{"compound": "ordered MgS₀.₄Se₀.₆", "space_group": "I-4m2, no. 119", "method": "GGA-PBE", "density [g/cm³]": 2.771, "mean distance to the nearest neighbour [Å]": 2.526, "lattice constant a [Å]": 4.157, "lattice constant c [Å]": 29.31, "mean distance from the Mg site to its 4 nearest neighbours [Å]": 2.544}
{"compound": "CoPd intermetallic", "space_group": "P-6m2, no. 187", "system": "under uniaxial strain of +1.5% in the [0001] direction, other dimensions fixed", "method": "GGA-PBEsol", "remark": "without LO-TO splitting", "highest zone-center phonon frequency [cm-1]": 247}